Formula & Symmetry & Method & Remark & Result \\
\hline
ZrWRu2P2 (zirconium tungsten ruthenium phosphide) & P21/m & r2SCAN & - & volume 14.3 Å³ per atom \\
HfO2: monoclinic HfO2 with 3 O added, in charge state −2, structure 6d228e & - & our DFT code (PBEsol) & - & energy from the start -0.46 eV \\
Pr-Pd-Ga compound Pr3Pd6Ga2 & Im-3m & r2SCAN & 4f moments left out & net moment 0.00 μB per atom \\
Cr³⁺:Cs2KGaF6 (p = 1 GPa) & - & our DFT code and PySCF (periodic CASCI) & - & ²E level 1.958 eV; Stokes shift of ⁴T2 0.455 eV; emission energy 1.403 eV \\
Li2CdSe2 (lithium cadmium selenide) & P-4m2 & r2SCAN+rVV10 & - & energy of formation -1.07 eV per atom \\
zinc-doped GaAs with a dopant concentration of 10^20.2 cm⁻³, annealed at 500 °C after growth at 1000 °C, an anion share of 0.8 and a hydrogen partial pressure of 10^−2 bar & - & VASP (PBEsol) & - & log10 of the holes per cm³ 20.20; acceptor level 0.0212 eV; log10 of the compensating charge per cm³ 17.21; supersaturation -0.511 eV \\
Sr2MgH6 (strontium magnesium hydride) & P-3m1 & r2SCAN & - & energy of formation -0.54 eV per atom \\
Ra-Rh compound RaRh & P63/mmc & r2SCAN & - & density 8.49 g/cm³; energy above competing phases 45 meV/atom; cohesive energy 3.51 eV/atom; states at Fermi level 0.51 per eV per atom \\